Computed values

DFT-r2SCAN gives a defect pair of an O vacancy and a H interstitial in rhombohedral LaAlO3 a binding energy (V_O^{••} + H_i^{•} ⇌ (V_O–H_i)^{•••}, positive means attraction) of -0.14 eV.